Simulation summary

Te-doped monoclinic Hf0.5Zr0.5O2 (P21/c) with 12.5% of cation sites substituted, zero stress, one Hf14Zr14Te4O64 special quasirandom structure (SQS) | DFT-LDA (remark: not checked against measurements) | shortest edge length of the pseudo-cubic unit cell: 5.113 angstrom | pseudocubic lattice parameter b_pc, with a_pc ≤ b_pc ≤ c_pc: 5.159 angstrom | longest pseudocubic axis: 5.304 angstrom
amorphous Ta2O5 with 4.7 OH per nm², reaction O-H* + MoCl5 → O-MoCl4* + HCl, 1.27 nm² cell | rev-vdW-DF2//r2SCAN+rVV10 (remark: r2SCAN+rVV10 missed its lab check on barriers; a higher saddle may lie on the way; one patch of a glass that a learned potential made; other bonds change too; the slab has a lower form) | TS energy relative to separated reactants: -1.94 eV
oxidation of the Si–Ge bond in SiH2(GeH3)-GeH3 (a cluster model of SiGe) by aqueous H2O2 in the presence of HCl, extra explicit H2O: 3, etchant: 1 M and preassociated, oxidation: single-step | PBE0-D3(BJ)/SMD//B3LYP-D4 (remark: this method missed its lab check; ωB97M-V's barriers for Ge and SiGe are far above those from measured etch rates) | ΔG‡ at 25 °C (maximum rise in G from the reactants or any prior minimum): 121.9 kJ/mol | log10(k_Eyring/s⁻¹) per bond at 25 °C with 1 mol/L pre-associated etchant: -8.6
the gas-phase dissociative ionization e⁻ + C5F12 → CF3CF2CFCF2CF3⁺ (rearranged) + F + 2 e⁻, parent molecule: perfluoropentane | PBE0-D3(BJ)//ωB97X-D3(BJ) | thermochemical onset at 0 K: 14.01 eV
F occupying the oxygen site in underdense a-InGaZnO4 (ρ = 5.24 g cm⁻³) | HSE06 hybrid DFT (remark: a learned potential made the glass; not checked against measurements) | site-to-site standard deviation of the oxygen vacancy filling energy (from ½F2, charge 0 → +1, E_F at the conduction band minimum): 0.41 eV | site-to-site standard deviation of the oxygen vacancy filling energy (from ½F2, charge +2 → +1, E_F at the conduction band minimum): 0.58 eV
tetragonal P42/nmc Hf0.5Zr0.5O2 with Ga substituting 12.5% of the cation sites and charge-compensating vacancies on 3.12% of the O sites, coherent with the (001) plane of the polar phase at 0% biaxial strain, in its own most stable orientation, one SQS supercell (Hf14Zr14Ga4O62) | r2SCAN meta-GGA (remark: not checked against measurements; the tetragonal cell is distorted, and is tetragonal only on average) | average high-frequency dielectric constant ε_∞: 4.72
aluminum antimonide, Cl in an interstitial position | HSE06 hybrid DFT (remark: a lower state may be missing; this method missed its lab check) | maximum stable charge state: 1 e | lowest charge state that is stable: -1 e
Ge dangling bond with two Ge and one O back bonds near the Ge(001)/SiO2 interface, 0.6 Å into the Ge from interface 1, total charge 0, reaction: Ge• + H2 → Ge-H + H | r2SCAN+rVV10 + transition-state theory with a kT/h prefactor (remark: one path at one site in one model; the released atom ends up bonded, not free; not checked against measurements) | log10 of the forward rate constant (s⁻¹) from the ZPE-corrected barrier at 125 °C: 3.7 | log10 of the forward rate constant (s⁻¹) from the ZPE-corrected barrier at 400 °C: 7.7